Computed values

Task: estimate the r2SCAN result for Ga5N3P2 in R3m (+1.5% biaxial strain in the (0001) plane).
Answer: ε⊥ (normal to the (0001) plane) -0.685 %

Task: estimate the LDA result for a sheet of Na3Ga3Se4Te2 (remark: doubtful: it includes the strain energy of another functional's geometry).
Answer: ΔEf -0.51 eV atom⁻¹